First-principles data

ωB97M-V without VV10//ωB97X-D3(BJ) gives gaseous NbBr2 (name: niobium dibromide) a dipole moment of 0.61 D.
r2SCAN molecular dynamics predicts that the recoil ejection of H from the surface of dimerized Si(100) (2×1) precovered with one H per dimer atom and loaded with an additional 0.8 HCl per nm² (kick along the outward normal to the H atom, which has 1 H-Si bond to the surface and lies 0.49 Å below the highest atom, 1.18 nm² cell at 0 K, one trajectory after a recoil of 3.693 eV) has a potential energy gain after 2.14 fs of 1.10 eV, a potential energy gain after 4.95 fs of 2.48 eV, a potential energy gain after 9.2 fs of 3.11 eV and a potential energy gain after 15.28 fs of 3.37 eV.
r2SCAN+rVV10 predicts that perovskite SrTiO3 with 4 Ca for Sr in 8 formula units (one quasi-random cell, (001) film clamped to the lattice of SrVO3, space group Pm) (remark: not checked against measurements; for one orientation of the dopants) has a Ca effective coordination number of 8.1, a largest calcium shift from the ideal position of 0.24 Å, a mean bond distance around Ti of 1.937 Å, a shortest bond distance involving titanium of 1.856 Å, a Ti effective coordination number of 5.8 and a largest titanium shift from the ideal position of 0.12 Å.
harmonic transition-state theory on r2SCAN+rVV10//rev-vdW-DF2 gives the reaction Ir(hfac)* → Ir(CF3C(O)CC(CF3)O)* + H* on Ir(211) (hfac: hexafluoroacetylacetonate) (remark: the same calculation in rev-vdW-DF2 missed its lab check on barriers) a log10 of the rate constant of the forward reaction in s⁻¹ at 200 °C of 7.1, a log10 of the rate constant of the forward reaction in s⁻¹ at 300 °C of 8.2, a log10 of the rate constant of the forward reaction in s⁻¹ at 400 °C of 9.0 and a lg(k_rev/s⁻¹) at 300 °C, site-normalised, unit coverages of 5.4.
DFT-r2SCAN gives a Ga atom (bonded to 4 O; 2.81 Å from the defect) at interstitial H (charge -1; as H on metal; nearest metals Zn at 1.7 Å, Zn at 1.7 Å, Zn at 2.8 Å, Ga at 2.8 Å and Zn at 3.1 Å) in amorphous Ga-Zn oxide (Ga:Zn = 1:2) (remark: such values missed their lab check; a learned potential made the glass; usually not the lowest form at this charge) a ⁷¹Ga quadrupole coupling C_Q (eQV_zz/h) of 29.8 MHz and an EFG asymmetry parameter η of 0.81.
optB88-vdW//rev-vdW-DF2 predicts that the reaction AlF* + H* → Al* + HF* on Mo(110) (remark: this method puts whole depositions too far uphill) has a reaction energy E_rxn, non-interacting separate adsorbates of 2.39 eV.
transition-state theory on HSE06-D3(BJ)//r2SCAN+rVV10 gives the reaction O-[C3H9Si]* + MoF6 → O-MoF5* + [C3H9Si]F at a full inhibitor layer of (dimethylamino)trimethylsilane (bound by SiMe3(NMe2) + H* → SiC3H9* + C2H7N; 2.8 per nm²) on amorphous SiO2 with 4.1 OH per nm² (1.45 nm² cell, gas at 10 Pa) (remark: not checked against measurements; one patch of a glass that a learned potential made; the slab has a lower form; with estimated vibrations) a log10 of the site-normalized net reaction rate in s⁻¹ at 250 °C, with competing channels neglected of -16.4, a log10 of the site-normalized net reaction rate in s⁻¹ at 400 °C, with competing channels neglected of -12.6 and a log10 of the site-normalized net reaction rate in s⁻¹ at 550 °C, with competing channels neglected of -10.1.
optB88-vdW//rev-vdW-DF2 gives Co(NO) adsorbed on Co/Si-terminated CoSi2(110) (remark: the same calculation in rev-vdW-DF2 missed its lab check) a reaction energy to form it from solid cobalt and gaseous NH3, H2O and H2 of 1.29 eV.